Simulation summary

crystal; case; method; remark; segregation energy from its most stable site in bulk Ir (negative if bound) (most stable site) [eV]
N-decorated Σ11 (113)[11̄0] STGB of FCC Ir; 1.17 solute atoms per nm²; r²SCAN; this method missed its lab check; -0.50